DFT results

r2SCAN+rVV10//rev-vdW-DF2 run on the reaction Ru(C2H5)Cp(CO)2* → Ru(C2H5)Cp(CO)* + CO* on Ru(10-15) precovered with 8.9 NH per nm², 1.69 nm² cell (remark: the same calculation in rev-vdW-DF2 missed its lab check on clean surfaces' barriers; it binds differently on the clean surface) finished: ΔE_TS relative to the clean surface (gas-phase reference for both) = 2.24 eV